First-principles data

crystal  symmetry  method  theoretical energy band gap [eV]
Ga3AlP2Sb2  P3m1, trigonal  r²SCAN  0.00